Calculated properties

Fe2Co9Pd (P3m1), -1% uniaxial strain along [0001]
functional: DFT-r2SCAN
calculated E$_g$: 0.00 eV

ZrSnPtSe$_6$ (R3), at 1 GPa
functional: DFT (LDA)
calculated E$_g$: 0.34 eV

Ta$_3$SBr$_7$ (Cm), +1.5% strain applied along the [010] axis
functional: HSE12
calculated E$_g$: 1.87 eV

MgNi$_5$Sn (P4/mmm), in the unit cell of MgPd$_5$Sn
functional: HSEsol
calculated E$_g$: 0.00 eV

Ru$_3$Ni (P4/mmm)
functional: DFT-HSE06
calculated E$_g$: 0.00 eV

HgAsP (C2)
functional: BEEF-vdW
calculated E$_g$: 0.00 eV

In$_7$NAs$_6$ (R3m), -1.6% biaxial strain parallel to (0001)
functional: DFT-HSE06
calculated E$_g$: 0.00 eV

Pt2Ge2TeSe (P21), -2% uniaxial strain along [010]
functional: GW (G₀W₀@HSE06)
calculated E$_g$: 0.97 eV

AsSe$_2$ (C2/m)
functional: GW (G₀W₀@HSE06)
calculated E$_g$: 1.17 eV

C$_6$H$_{17}$AsN$_2$O$_5$ (P$\bar{1}$)
functional: PBEsol+D3(BJ)
calculated E$_g$: 3.89 eV

SrMg$_2$Pt (Cmcm)
functional: DFT-r2SCAN
calculated E$_g$: 0.00 eV

Pb$_2$Cd$_4$Se$_3$Te$_3$ (Cm), at 4.5 GPa
functional: DFT-HSE06
calculated E$_g$: 1.09 eV

InGaO$_3$ II
functional: HSE03
calculated E$_g$: 2.98 eV
experiment: InGaO3 (β-Ga2O3 type, C2/m): band gap = 3.3 eV (approximate)

In7Te10 (R32), at 6 GPa
functional: DFT-PBEsol
calculated E$_g$: 0.64 eV

Cs$_2$PdF$_3$Cl (Amm2)
functional: vdW-DF2
calculated E$_g$: 1.48 eV

Sb$_3$GaS$_4$Te$_2$ (Cm)
functional: DFT-HSE06
calculated E$_g$: 0.00 eV

Pb$_4$SSe$_2$Te (Fmmm)
functional: DFT-HSE06
calculated E$_g$: 0.64 eV

In4TeSeS2 (P1), Cm order with 60% unlike pairs
functional: HSE06+D3
calculated E$_g$: 1.38 eV

Zr$_6$CN$_5$ (C2/m), [010] axis strained by +2%, remaining dimensions unchanged
functional: vdW-DF2
calculated E$_g$: 0.00 eV

CaCoS$_2$O$_8$ (C2/m), [100] axis strained by +1%, remaining dimensions unchanged
functional: BEEF-vdW
calculated E$_g$: 0.84 eV

C$_2$Cl$_4$N$_3$P (Cmcm), at 1 GPa
functional: DD-RSH-CAM
calculated E$_g$: 6.98 eV

Zr$_2$Co$_2$Cu (Immm)
functional: DFT-PBEsol
calculated E$_g$: 0.00 eV

Ca$_6$HfS$_8$ (Fm$\bar{3}$m), -1.5% strain applied along the [111] axis
functional: DFT (LDA)
calculated E$_g$: 2.02 eV

MnPdPtO$_6$ (P$\bar{3}$1c), spins antiparallel between neighbouring (0001) planes
functional: DFT-HSE06
calculated E$_g$: 2.69 eV

Sn$_2$O (P4$_2$/mnm)
functional: DFT-HSE06
calculated E$_g$: 0.00 eV

Mg$_2$Hg$_2$SSe$_3$ (P3m1), in the unit cell of Mg$_2$Cd$_2$SSe$_3$
functional: DFT-HSE06
calculated E$_g$: 1.04 eV

CsUAgSe$_3$ (Cmcm)
functional: AM05
calculated E$_g$: 0.00 eV

Pt$_4$Au$_2$Se$_3$S$_3$ (P3m1)
functional: DFT-HSE06
calculated E$_g$: 0.00 eV

VPtGa (Cmcm), -3% strain applied along the [010] axis
functional: DFT-HSE06
calculated E$_g$: 0.00 eV

Mg$_2$SnTe$_4$ (I$\bar{4}$2m)
functional: WC
calculated E$_g$: 0.79 eV

Nb$_5$V$_2$ (R$\bar{3}$m)
functional: SCAN
calculated E$_g$: 0.00 eV

HfNbF$_6$ (I4/mmm)
functional: DFT-PBEsol
calculated E$_g$: 0.00 eV